A substitutional fluorine impurity at the oxygen site in alpha-quartz GeO₂ in P3₁21, no. 152 (charge 0, spin 1/2, about C1 symmetry, nucleus: Ge with 3 O at 1.77 to 1.78 Å, with the most spin) was studied in hybrid DFT (HSE06) (remark: this charge is never the stable one), where its quadrupole coupling eQVzz/h of ⁷³Ge equals -10.6 MHz, its field-gradient asymmetry η equals 0.41, its net spin on the atom (in its Voronoi cell) equals 0.491 electrons, its net s spin on the atom (in its PAW sphere) equals 0.210 electrons, its net p spin on the atom (in its PAW sphere) equals 0.158 electrons and its net d spin on the atom (in its PAW sphere) equals 0.007 electrons.